Formula; Space group; System; Theory; Remark; Formation energy [eV/atom]
Rb2InBiBr6; #225; -; r2SCAN meta-GGA; -; -1.39
Ba2Mg2AsSbF2; #99; -; r2SCAN meta-GGA; -; -2.24
Y3NiCd2; #164; -; rev-vdW-DF2; doubtful: it includes the strain energy of another functional's geometry; -0.34
Ti3TaIn2C2; #156; -; RPA@r²SCAN; -; -0.68
VNbFe4; #216; -; rMS-RPBEl; doubtful; -0.11
Zn2SnSiAs4; #40; -; HSE06 hybrid DFT; doubtful: it includes the strain energy of another functional's geometry; -0.21
Ba2MgN6Ge6O6; R-3; -; SevenNet-l3i5 (machine-learned potential); -; -1.03
GaAl3BAs5; #160; R3m order with 7% unlike pairs; r2SCAN meta-GGA; -; -0.35
Sn8Bi2AsP3; #6; -; HSE06 hybrid DFT; doubtful: it includes the strain energy of another functional's geometry; 0.09
In4Sb2Se9; #8; -; r²SCAN+rVV10; doubtful: it includes the strain energy of another functional's geometry; -0.54
PtS2O6F2; #147; -; DFT-LDA; -; -1.25
U3Si2C2; I4/mmm; -; HSE06 hybrid DFT; doubtful: it includes the strain energy of another functional's geometry; -0.50